First-principles data

compound & space group & case & method & result & experiment \\
\hline
tetragonal GdRhPdSi2 & P4/nmm, No. 129 & - & PBE+U & cell length a 4.134 angstrom; lattice parameter c 10.05 angstrom & - \\
cubic strontium hafnate & Pm-3m, No. 221 & - & PBE & cell length a 4.139 angstrom; theoretical density 7.359 g/cm3; mean nearest-neighbor separation 2.241 angstrom & a = 4.08 Å (E2_1 (perovskite type)); SrHfO3 (perovskite): density 7.74 g/cm³ (from unit-cell volume) \\
trigonal In2AlAs2Sb & P3m1, No. 156 & at 2 gigapascals & PBEsol & cell length a 4.260 angstrom; lattice parameter c 10.47 angstrom; theoretical density 5.327 g/cm3; mean nearest-neighbor separation 2.556 angstrom; shortest In–neighbor distance in the first coordination shell 2.608 angstrom; distance from indium to the furthest atom in its first coordination sphere 2.771 angstrom & - \\
tetragonal K2MgCrF6 & I4/mmm, No. 139 & - & PBE & cell length a 5.682 angstrom; lattice parameter c 8.916 angstrom; theoretical density 3.098 g/cm3; mean nearest-neighbor separation 2.159 angstrom; shortest Mg–neighbor distance in the first coordination shell 1.977 angstrom; distance from magnesium to the furthest atom in its first coordination sphere 2.027 angstrom & - \\